DFT results

compound; symmetry; functional; magnetization M [Bohr magnetons per atom]
ordered BaGe0.5Si1.5O5; P2_1; r²SCAN+rVV10; 0.00